DFT results

Zn2Al (space group No. 139) by HSE06 hybrid DFT -> density of states within about 0.2 eV of the Fermi level 0.230 states/eV per atom, mean Fermi velocity 15.36 10⁵ m/s